Simulation summary

1. gaseous Mo(CO)3(PH3), name: tricarbonyl(phosphine)molybdenum: ωB97X-D3(BJ) largest ∠C–Mo–P 175 °